BaCO$_3$ (space group P4$_1$2$_1$2, no. 92)
functional: G₀W₀@r2SCAN
offset of the lowest direct bandgap above the fundamental bandgap in one-shot GW before excitonic corrections: 0.02 eV

Ra2ScNbO6 (space group Pma2)
functional: r2SCAN
E$_f$: -3.29 eV/atom

Fe$_3$Ni$_3$Ge$_2$ (space group P$\bar{4}$m2, no. 115)
functional: r2SCAN
ρ: 8.64 g/cm3
cohesive energy E$_c$: 4.61 eV/atom
Fermi-level density of states: 0.523 per eV per atom

TlLaOSe (space group P2$_1$/m, no. 11)
functional: r2SCAN
calculated lowest direct bandgap: 2.29 eV